Calculations on Cu2HgGeS2Te2 (#42) (ε_biax = -0.8% in the (010) plane) with PBEsol yield a softest optical mode frequency at q = 0 (negative if unstable) of 26.67 1/cm.
With EAM (force field), we obtain for Ta4Mo (#166) (+1.5% [11-20] uniaxial strain) a softest optical mode frequency at q = 0 (negative if unstable) of 111.9 1/cm.
With LDA, we obtain for SiSeS (#10) a softest optical mode frequency at q = 0 (negative if unstable) of 126.7 1/cm.
Calculations on Cu7Co (#225) (with the lattice vectors of Rh7Co) with HSE06 yield a softest optical mode frequency at q = 0 (negative if unstable) of 90.11 1/cm.
Calculations on PbHgSe2 (P3m1) with SOGGA11 yield a softest optical mode frequency at q = 0 (negative if unstable) of 11.81 1/cm.
Calculations on TaSi2C3 (P3m1) (+2% uniaxial strain along [0001]) with HSE06 yield a softest optical mode frequency at q = 0 (negative if unstable) of 63.31 1/cm.
With PET-OMat-S (machine-learned potential), we obtain for Ga2AlPSb2 (P3m1) (+1% biaxial strain in the (10-10) plane) a softest optical mode frequency at q = 0 (negative if unstable) of 43.13 1/cm.
Calculations on MgPtAs (#216) with PBEsol yield a softest optical mode frequency at q = 0 (negative if unstable) of 119.2 1/cm, an EPC constant λ of 0.731 and a 300 K electron mean free path of 4.736 nm.
With PET-OMAD-S (machine-learned potential), we obtain for SrLaPt2P2 (#164) a softest optical mode frequency at q = 0 (negative if unstable) of 66.80 1/cm.
Calculations on CdI2-type hafnium(IV) sulfide (ε_biax = +0.5% in the (0001) plane) with PET-OMat-S+D3(BJ) (machine-learned potential) yield a softest optical mode frequency at q = 0 (negative if unstable) of 142.2 1/cm.
Calculations on LuO2 (#2) with PET-MAD-S 1.6 (machine-learned potential) yield a softest optical mode frequency at q = 0 (negative if unstable) of -27.70 1/cm.
Calculations on NaBrF2 (#194) (16 GPa) with r²SCAN yield a softest optical mode frequency at q = 0 (negative if unstable) of -104.1 1/cm.